Ta$_4$W$_3$ in R$\bar{3}$m, No. 166, point defect Nb$_{\mathrm{Ta}}$ (next to 5 Ta and 3 W), sublattice concentration 1/16 / r2SCAN / substitutional energy: 0.0 eV
SrPd$_4$In in F$\bar{4}$3m, No. 216, point defect Co$_{\mathrm{Pd}}$, sublattice concentration 1/16 / r2SCAN / cell length a: 7.667 Å / doped-site bond distance d$_{avg}$, averaged over the 6 nearest neighbours: 2.585 Å / relative change in mean atomic volume: -0.276 %
Ta$_2$MoPd in P4/mmm, No. 123, (110) surface plane, 6.9 Å thick film / EAM (force field) / surface energy per unit area: 1.9 J/m2
cesium magnesium bromide in P6$_3$/mmc, No. 194, point defect V$_{\mathrm{Mg}}^{0}$, 30-atom supercell, referenced to the pure elements / SevenNet-l3i5 (machine-learned potential) / formation energy: 4.8 eV
B$_8$N$_3$P$_4$As in Pmm2, No. 25, point defect V$_{\mathrm{B}}^{0}$ (site 2 of 6), 64-atom supercell, referenced to the pure elements / r2SCAN+SOC / formation energy: 2.3 eV
In$_2$Al$_3$BAs$_6$ in Cm, No. 8, point defect Ge$_{\mathrm{In}}$ (site 2 of 2), sublattice concentration 1/6 / BEEF-vdW (remark: doubtful: it includes the strain energy of another functional's geometry) / substitutional energy: 0.7 eV
NbRh in Pmma, No. 51, point defect Fe$_{\mathrm{Rh}}$ (site 1 of 2), sublattice concentration 1/12 / r2SCAN+rVV10 / DOS within ~0.4 eV of E$_F$: 0.877 states/eV per atom
calcium hexafluorotitanate, slab model of the (001) surface, thickness t ≈ 8 Å / LDA / ionization potential (IP): 9.8 eV
Ti$_3$In in P4/mmm, No. 123 / optB88-vdW / DOS within ~0.4 eV of E$_F$: 1.485 states/eV per atom
TiCu3O4 in P2/m, neutral Cu vacancy (site 3 of 3), 32-atom cell, from the pure elements / MACE-MPA-0+D3(BJ) (machine-learned potential) / formation energy: 0.1 eV
La$_3$Ag$_2$Zn in P4/mmm, No. 123, (110) surface plane, 10.6 Å thick film / PBEsol / E$_{vac}$ − E$_F$: 2.9 eV
Co5Pt6Ni in Immm, (001) surface, 11.3 Å film / r2SCAN / net magnetic moment μ: 1.1 μB/atom